Simulation summary

hybrid DFT (HSE06) predicts that a neutral vacancy on the Pd sublattice (site 1 of 4) in Pd4Zr2HfAs4 in No. 1 (33-atom cell) has a near-Fermi-level density of states (DOS, window half-width ≈ 0.4 eV) of 0.137 states/eV per atom.
rVV10 gives P substituting for Se (next to 3 Pt) in Sn3PtS6Se2 in P3m1 (1 in 6) a ΔE_sub of 0.61 eV.
DFT (r2SCAN) gives InMg7 in No. 225 an a-axis lattice constant of 8.975 Å.
DFT (r2SCAN) gives TlAsTe2 in No. 160 a mean atomic volume of 31.3 Å^3/atom.
DFT (PBEsol) predicts that neutral interstitial Pd in Pd4SrSi2 in No. 136 (28-atom cell, from the pure elements) has a defect formation enthalpy ΔHf of 2.21 eV.
DFT (PBEsol) gives CaSn4Se6 in Cmm2 a mean atomic volume of 26.8 Å^3/atom.
DFT (r2SCAN) predicts that the (100) surface of BaMg2AgZn in I4mm (9.1 Å film) has an average nearest-neighbor distance ⟨dNN⟩ of 2.886 Å, a z_max − z_min of the slab's atomic positions of 6.925 Å and a minimum distance between any two atoms of 2.624 Å.
TASK gives PdNb2Se6 in C2/m a near-Fermi-level density of states (DOS, window half-width ≈ 0.4 eV) of 0.163 states/eV per atom.
DFT (r2SCAN) predicts that neutral interstitial Ag in ZnGaInO4 in No. 160 (28-atom cell, from the pure elements) has a defect formation enthalpy ΔHf of 5.14 eV.
SevenNet-l3i5 (machine-learned potential) predicts that C replacing N (next to 4 Nb, 1 Ti and 1 Zr) in NbTiZr2N4 in No. 99 (1 in 16) has a ΔE_sub of 0.78 eV.
DFT (PBEsol) gives the Sn2Zn2CaSr(11-20) surface in No. 156 (4.7 Å film) an average nearest-neighbor distance ⟨dNN⟩ of 2.758 Å, a z_max − z_min of the slab's atomic positions of 2.993 Å and a minimum distance between any two atoms of 2.679 Å.
DFT (PBEsol) gives Sc4Au3Sn in C2/m a calculated bandgap of 0.00 eV.
MS0 predicts that HgPd5P in No. 123 has a near-Fermi-level density of states (DOS, window half-width ≈ 0.4 eV) of 0.449 states/eV per atom.
OFR2 gives Mg2Rh2Si in P4/mbm a near-Fermi-level density of states (DOS, window half-width ≈ 0.2 eV) of 0.457 states/eV per atom.
DFT (PBEsol) gives vanadium replacing Ti in Al2Ir2Mn3Ti in No. 115 (1 in 4) (remark: doubtful) a ΔE_sub of 0.60 eV.
DFT (r2SCAN) predicts that a thin (110)-oriented layer of IrMnTaTi (about 9 Å thick, with Co for the outermost Ir) (remark: doubtful) has a net magnetic moment μ of 0.20 Bohr magnetons per atom.
HISS gives Ni2RuW in No. 119 a near-Fermi-level density of states (DOS, window half-width ≈ 0.4 eV) of 0.440 states/eV per atom.
r²SCAN+rVV10 predicts that MnY2KO5 in No. 71 has a mean atomic volume of 13.3 Å^3/atom.
r²SCAN+SOC predicts that Mn5Si3-type Zr5Si3 has a near-Fermi-level density of states (DOS, window half-width ≈ 0.4 eV) of 0.467 states/eV per atom.
DFT (PBEsol) predicts that the La2PAs(110) surface in No. 123 (12.1 Å film) has a work function of 3.75 eV.
DFT (PBEsol) predicts that Ga2Ni4Y2Sr in No. 12 (remark: without LO-TO splitting) has an ω_max(Γ) of 283 1/cm.
DFT-LDA predicts that the CdCN2(11-20) surface in No. 166 (8.8 Å film) has an electron affinity (EA) of 3.23 eV.
r²SCAN+D3(BJ) predicts that Sn2NbTe4Se2 in No. 12 has a heat of formation of -0.34 eV per atom.
DFT (r2SCAN) gives Sc replacing Mg in MgNaRb2F6 in No. 225 (1 in 4) an a-axis lattice constant of 8.472 Å, an average distance from the dopant site to its 6 nearest neighbors of 2.016 Å and a relative change in mean atomic volume of 1.335 %.